At the DFT-r2SCAN level, an O atom (bonded to 1 In and 3 Zn; 3.17 Å from the defect) at an O vacancy holding one H (charge +1; as H on metal; the missing O was bonded to 2 In and 1 Ga; nearest metals Ga at 1.9 Å, In at 2.3 Å, In at 2.6 Å, Zn at 2.8 Å and In at 3.1 Å) in amorphous InGaZnO4 (cooled at 270 K/ps) (remark: not checked against measurements; a learned potential made the glass; without the cell's charged background, about 0.2 eV higher per unit of positive charge; with the core hole its sign may differ) shows an initial-state O 1s core-level binding energy shift relative to the O average in the defect-free film of -0.06 eV and a ΔE_B(O 1s, initial state) with respect to the same site in the defect-free cell of 0.09 eV.